Simulation summary

- bixbyite In2O3 (Ia-3), Ag on In's site, on the In site with 6 O neighbours at a mean 2.18 Å, net spin 1 μB at charge +1 and 0 μB at charge 0, in a metastable form at charge 0: DD-r2SCAN generalized coordinate change ΔQ, charge states +1/0 2.35 amu^½ Å, max. atomic displacement, +1/0 0.27 angstrom
- molybdenum (Im-3m, no. 229), random substitution of molybdenum by copper, N_defects/N_sites = 3.0/100: DFT (PBEsol) closest Cu···Cu contact 2.59 angstrom, d_min(Cu–Mo) 2.67 angstrom, closest Mo···Mo contact 2.63 angstrom
- gas-phase formation of ZnH2 and C2H6 from ZnH(C2H5) and H2 by protonolysis: transition-state theory with Eckart tunneling on ωB97M-V//ωB97X-D3(BJ) (remark: this method missed its lab check on rates) base-10 logarithm of the high-pressure-limit probability of reaction per collision at 100 °C -25.1, base-10 logarithm of the high-pressure-limit probability of reaction per collision at 200 °C -20.7, base-10 logarithm of the high-pressure-limit probability of reaction per collision at 300 °C -17.6, base-10 logarithm of the high-pressure-limit probability of reaction per collision at 400 °C -15.5
- gaseous BCl2(OMe), name: dichloro(methoxy)borane: binary-encounter-Bethe (BEB) theory on G0W0 levels//ωB97X-D3(BJ) (remark: not checked against measurements) total electron-impact ionization cross section Q_ion(12 eV) 0.0361 Å², total electron-impact ionization cross section Q_ion(15 eV) 1.24 Å², total electron-impact ionization cross section Q_ion(20 eV) 4.01 Å², total electron-impact ionization cross section Q_ion(30 eV) 8.20 Å², total electron-impact ionization cross section Q_ion(50 eV) 11.8 Å², total electron-impact ionization cross section Q_ion(70 eV) 12.6 Å²
- amorphous Ga2O3, O atom (bonded to 3 Ga; 3.10 Å from the defect) at an O vacancy holding one H (charge +1; as H on metal; the missing O was bonded to 3 Ga; nearest metals Ga at 1.9 Å, Ga at 1.9 Å, Ga at 2.2 Å, Ga at 3.2 Å and Ga at 3.4 Å): r2SCAN meta-GGA (remark: such values missed their lab check; a learned potential made the glass) oxygen-17 quadrupolar coupling C_Q 5.13 MHz, EFG asymmetry parameter η 0.13
- amorphous Ga-Zn oxide (Ga:Zn = 1:5), O atom (bonded to 4 Zn; 3.51 Å from the defect) at an O vacancy (charge +2; the missing O was bonded to 4 Zn; nearest metals Zn at 2.1 Å, Zn at 2.4 Å, Zn at 2.5 Å, Zn at 2.5 Å and Zn at 3.0 Å): LAK on r2SCAN geometries (remark: such values missed their lab check; a learned potential made the glass) oxygen-17 quadrupolar coupling C_Q -1.19 MHz
- nickel monoaluminide (Pm-3m, no. 221), random substitution of aluminum by tantalum, 12% of Al sites or 6.1 defects per 100 total sites, initial magnetic moments parallel: DFT (PBEsol) approximate Ni share of the projected DOS at the Fermi level 77 %, approximate Al share of the projected DOS at the Fermi level 6 %, approximate Ta share of the projected DOS at the Fermi level 17 %
- zinc-blende indium phosphide, Si at the In position paired with Cd at the In position (Si_In–Cd_In), charge 0, Cs symmetry, local vibrational mode: the 3rd highest of 8 found about its light atoms: RPBE at r2SCAN's lattice (remark: further local modes may be missing) harmonic frequency calculated in the 64-atom host supercell with one k-point 408 1/cm
- reactant-side complex on the gas-phase abstraction pathway from Ta(CH3)3Cl2 + Br to Ta(CH2)(CH3)2Cl2 + HBr, doublet spin state: PBE0-D3(BJ)//ωB97X-D3(BJ) (remark: not checked against measurements) H_rel (298 K, separated reactants as zero) -9.4 kJ/mol
- ordered Hf0.5Zr0.5O2 (Pc, no. 7), H interstitial paired with Ga at the Hf position (H_i–Ga_Hf), polar orthorhombic phase, Hf and Zr in alternate (001) planes, charge +1, spin 1/2, about C1 symmetry, nucleus: Zr with 7 O at 2.04 to 2.28 Å, 2.14 Å from the atom with the most spin: DD-PBE0 on HSE06 geometries (remark: a lower, rearranged state exists; the isotropic part is numerically unsure by about 3 MHz; the isotropic part lacks core polarization) a_iso(⁹¹Zr) 7.13 MHz
- hydroxylated (0001) surface of α-Al2O3 with a bridging OH density of 15.3 nm⁻², C atom (in a molecule with no bond to the surface; bonded to H, 2 C and Zr; one of 5 alike) of intact adsorbed ZrCp(NMe2)3, at a coverage of 0.73/nm²: r2SCAN+rVV10 r(C-H) 1.08 angstrom, minimum C–C bond length 1.41 angstrom, max. C-C bond distance 1.42 angstrom, r(C-Zr) 2.53 angstrom, vertical distance above the highest heavy atom of the adsorbate-free surface 4.3 angstrom
- one S atom on free-standing monolayer 1H-WSe2 with one Se vacancy in the upper face, at the transition state for passing through: r2SCAN+rVV10 (remark: bonds of the sheet break open) vertical height above the monolayer's mid-plane -2.46 angstrom, net Bader charge of sulfur -0.52 e, local moment of S in the PAW sphere 0.00 Bohr magnetons, distance from the guest S to the nearest Se atom in the sheet 2.16 angstrom, distance from the guest S to the nearest W atom in the sheet 2.48 angstrom, maximum displacement d_max of any atom in the sheet 1.31 angstrom